Calculated properties

With DFT-HSE06, we obtain for CaTi2O5 in No. 2 a calculated electronic band gap of 4.50 eV.
With BEEF-vdW, we obtain for the orthorhombic NiGe (110) surface (film thickness 8.7 Å) a calculated electronic band gap of 0.00 eV.
With DFT-HSE06, we obtain for Ni2AuCu in No. 99 a calculated electronic band gap of 0.00 eV.
With HSEsol, we obtain for AgCuNiSn in Ama2 a calculated electronic band gap of 0.00 eV.
With PBEsol+DMFT, we obtain for Co4Ni in Immm a calculated electronic band gap of 0.00 eV.
With RS-DDH, we obtain for MgScGaSe4 in No. 16 a calculated electronic band gap of 2.34 eV.
With DFT-HSE06, we obtain for Sr6Sb3O2 in No. 139 a calculated electronic band gap of 0.00 eV.
Calculations on CuAlSTe in No. 40 with DFT-r2SCAN (remark: doubtful: the gap is so narrow that the bands may be crossed or inverted) yield a calculated electronic band gap of 0.12 eV.